DFT results

crystal	symmetry	case	method	remark	result
Ru4Ni3	No. 12	-	LDA	-	DOS near E_F (about ±0.2 eV) 1.117 states/eV per atom
Hf3NbCN2	No. 44	neutral hafnium vacancy defect (site 2 of 3), 35-atom cell, from the pure elements	HSE06	doubtful: it includes the strain energy of another functional's geometry	formation energy 2.97 eV
(010) Rh4NiZn surface	No. 12	15.7 Å film	HSE06	-	calculated VBM–CBM gap 0.00 eV
MgY3Rh8	Cm	neutral Y vacancy (next to 3 Mg, 12 Rh and 1 Y), 36-atom cell	r²SCAN	-	DOS near E_F (about ±0.4 eV) 0.774 states/eV per atom
FeZrBr6	No. 12	substitutional tellurium impurity at the bromine site (site 2 of 2), 1 in 24	HSE06	-	calculated highest occupied to lowest unoccupied eigenvalue gap 1.043 eV; total spin moment per cell 1 μ_B
(100) FePt4Pd4 surface	No. 139	8.2 Å film	PBEsol	-	calculated VBM–CBM gap 0.00 eV
(110) Au2GeBi2 surface	No. 2	7.7 Å film	HSE06	-	electron work function 3.97 eV
Ti2MoN3	No. 123	-	vdW-DF-C09	-	DOS near E_F (about ±0.4 eV) 0.747 states/eV per atom
(110) Zr2Ti3Ni2 surface	No. 12	14.3 Å film	r²SCAN	-	DOS near E_F (about ±0.2 eV) 1.091 states/eV per atom
LiO2Cl	-	substitutional bromine impurity at the chlorine site in a sheet, 1 in 8	PBEsol	-	substitution energy 0.17 eV
Zr6CoSe2	No. 157	neutral zirconium vacancy defect (11-fold site), 27-atom cell	GAM	-	DOS near E_F (about ±0.4 eV) 0.817 states/eV per atom
Ca3InN3	Cmcm	neutral N interstitial, 28-atom cell, from the pure elements	HSE06	doubtful: it includes the strain energy of another functional's geometry	formation energy 1.25 eV
Sr2ZnSbP	No. 46	-	HSE06	-	P–neighbour distance averaged over the 2 closest atoms 2.523 angstrom
Ta2V3Sn	P63/mmc	neutral H interstitial, 36-atom cell	PBEsol	-	DOS near E_F (about ±0.4 eV) 1.024 states/eV per atom
(11-20) BaV2F6 surface	No. 162	8.3 Å film	r²SCAN	not the ground state	largest local spin magnetic moment μ_spin 2.425 μ_B
WGe2	No. 139	substitutional zirconium impurity at the tungsten site, 1 in 9	PBEsol	-	DOS near E_F (about ±0.4 eV) 0.299 states/eV per atom